Task: estimate the SevenNet-0 (machine-learned potential) result for CoRuSn₈ [I4̄c2] (remark: without LO-TO splitting).
Answer: highest Γ-point phonon frequency 167 1/cm

Task: estimate the BLYP result for MoNb₂Ru₃Si₃ [Amm2].
Answer: formation enthalpy -0.4 eV/atom

Q: What does PBE+D3(BJ) give for S₂SeSn₂Te [P3m1] ((0001) plane strained biaxially by -1%)?
A: The strain along the (0001) plane normal is 0.859 %.

Task: estimate the LAK result for CCrNTi [Cm] (+3.6% axial strain in the [010] direction).
Answer: net magnetization 0.0 μB per atom